Computed values

With DFT (PBEsol), we obtain for MnRhBi3 (Cmmm) a current-weighted electron mean free path at 300 K of 4.5 nm and an unsigned degree of spin polarization of the electric current of 0.0 %.
With DFT (r2SCAN), we obtain for SrCu2O3 (Cmmm) (at 600 K) a force from third-order IFCs as % of that from second-order IFCs at classical thermal displacements of 28, a percentage share of four-phonon interactions in the scattering of heat-conducting phonons of 12 and an off-diagonal contribution to lattice thermal conductivity in percent of 10.
With DFT (r2SCAN), we obtain for Ag2Cr3S8Ta (#166) a calculated direct gap E_g^dir of 0.26 eV and a calculated energy gap including spin-orbit interaction of 0.24 eV.
Calculations on Sn3Zr5 (#193) with DFT (r2SCAN) yield a root-mean-square displacement of Zr along one axis at 0 K of 0.037 angstrom and a root-mean-square displacement of Sn along one axis at 0 K of 0.034 angstrom.
Calculations on cobalt monogermanide (#62) with r²SCAN+U and PBEsol+U yield a max. polar LO freq. of 307 1/cm.
With HSE06+SOC, we obtain for valence-band holes in IrP3Si3 (#4) a Seebeck coefficient at 600 K and a carrier concentration of 1e+18 cm⁻³ of 680 μV/K, a Seebeck coefficient at 600 K and a carrier concentration of 1e+19 cm⁻³ of 482 μV/K, a Seebeck coefficient at 600 K and a carrier concentration of 1e+20 cm⁻³ of 286 μV/K and a Seebeck coefficient at 600 K and a carrier concentration of 1e+21 cm⁻³ of 107 μV/K.
With r²SCAN+rVV10, we obtain for BiRb2Se4Y (#10) (evaluated at temperature T = 600 K) a Λ_median of heat-carrying phonons of 8.3 nm, a median phonon group velocity (heat-carrying modes) of 1.7 km/s and a median relaxation time of heat-carrying phonons of 4.5 ps.
With r²SCAN+SOC, we obtain for Hg2S3Zn (#36) (remark: The undoped crystal's own electrons and holes change the coefficient by 10 μV/K or more up to 10¹⁸ per cm³ at 600 K and up to 10¹⁹ at 900 K, and the second set's often at heavier doping and lower temperature too. Those values, of which some even have their sign reversed, hang on the gap, and on giving electrons and holes the same relaxation time. r2SCAN usually makes a gap too narrow. HSE06 gives these bands a gap of 1.25 eV) an undoped Seebeck coefficient at 600 K in the density-of-states scattering model of -494 μV/K and an undoped Seebeck coefficient at 900 K in the density-of-states scattering model of -317 μV/K.